DFT results

When HfVS<sub>4</sub> [P2/m] is calculated with PBE+D3(BJ), the average volume per atom is 18.8 Å3/atom.

When Y<sub>2</sub>Sc<sub>6</sub>AlInN<sub>10</sub> [Pm] is calculated with SevenNet-0 (machine-learned potential), the average volume per atom is 12.0 Å3/atom.

We ran DFT-LDA on BaSr2Sn3O9 [P-3m1] and found that its average volume per atom is 13.3 Å3/atom.

When La<sub>4</sub>ScIn<sub>3</sub>O<sub>12</sub> [P-1] is calculated with MACE-MPA-0+D3(BJ) (machine-learned potential), the average volume per atom is 13.9 Å3/atom.

When Bi<sub>3</sub>SbTe<sub>6</sub> [Cm] is calculated with rev-vdW-DF2, the average volume per atom is 34.2 Å3/atom.

We ran DFT (PBEsol) on SrHfBiSb<sub>5</sub> [P4/mmm] and found that its average volume per atom is 26.7 Å3/atom.

We ran PET-OMAD-S (machine-learned potential) on Nb<sub>2</sub>CN [P-6m2] and found that its average volume per atom is 11.0 Å3/atom.

We ran DFT (PBE) on Li<sub>2</sub>BiAsO<sub>6</sub> [R3] and found that its average volume per atom is 11.5 Å3/atom.